1. WMoSi4 in C2/m: BLYP density of states within about 0.2 eV of the Fermi level 0.091 states/eV per atom